## YAG (Al5O12Y3), Si interstitial (Si_i)
r2SCAN with HSE06 band edges results
remark: a further charge may be stable; a lower state may be missing
highest stable charge: 4 e
lowest stable charge: 0.00 e

## beta-Ga2O3 (C2/m), substitutional Ir impurity at the Ga site (IrGa), Wyckoff position 4i, 6-fold coordinated by O, average bond length 2.00 Å
DD-RSH-CAM results
remark: the carriers may be the host's own; a charge may not be stable
highest stable charge: 3 e

## 2H-Se2W, Cr interstitial (Cr_i)
HSE06 results
remark: a lower state may be missing; a charge may not be stable; a further charge may be stable; this method missed its lab check
highest stable charge: 2 e

## O6Pb2TiZr (R3m), Na interstitial (Na_i)
DD-RSH-CAM results
remark: a lower state may be missing; a further charge may be stable; this method missed its lab check
highest stable charge: 1 e
lowest stable charge: 0.00 e

## quartz-type GeO2, substitutional P impurity at the O site (PO)
r2SCAN with HSE06 band edges results
remark: a further charge may be stable; this method missed its lab check
highest stable charge: 5 e
lowest stable charge: -1 e

## diamond-cubic Ge (Fd-3m), Zn on Ge's site
DD-RSH-CAM results
remark: a further charge may be stable; this method missed its lab check
highest stable charge: 0.00 e
lowest stable charge: -2 e

## zinc-blende GaSb (F-43m), Si on Sb's site
r2SCAN+rVV10 with HSE06 band edges results
remark: this method missed its lab check
highest stable charge: 0.00 e
lowest stable charge: -1 e

## trigonal Te (P3121), Mo interstitial (Mo_i)
DD-RSH-CAM results
remark: a lower state may be missing; a charge may not be stable; this method missed its lab check
highest stable charge: 2 e

## 3C-SiC (F-43m), interstitial Co
DD-RSH-CAM results
remark: a lower state may be missing; a charge may not be stable; this method missed its lab check
highest stable charge: 2 e

## In3AlAs4 (P-43m), interstitial W, an ordered alloy
HSE06 results
remark: a lower state may be missing; a further charge may be stable; this method missed its lab check
highest stable charge: 3 e
lowest stable charge: 0.00 e

## bixbyite In2O3 (Ia-3), interstitial Fe
r2SCAN with HSE06 band edges results
remark: a lower state may be missing; a charge may not be stable; the carriers may be the host's own; a further charge may be stable
highest stable charge: 4 e

## hexagonal La2O3 (P-3m1), interstitial Ag
HSE06 results
remark: a further charge may be stable; a lower state may be missing; this method missed its lab check
highest stable charge: 3 e
lowest stable charge: -1 e